crystal, space group, system, method, remark, result
Bi6 Ca4 O13, Amm2, pressure: 5 GPa, PBEsol, without LO-TO splitting, top optical phonon 659 cm⁻¹
Cs3RbCu2P2, Pm, -1.2% biaxial strain in the (100) plane, HSE06, -, computed band gap 1.53 eV